First-principles data

| Formula | Symmetry | Theory | Density ρ [g/cm^3] | Average nearest-neighbour interatomic distance [Å] | Lattice parameter a [Å] | b-axis lattice constant [Å] | Length of lattice vector c [Å] | Cell angle beta (conventional cell) [degrees] |
|---|---|---|---|---|---|---|---|---|
| Nb₂P₃ | C2/m, monoclinic | DFT-r2SCAN | 5.207 | 2.442 | 13.35 | 3.366 | 9.649 | 124.9 |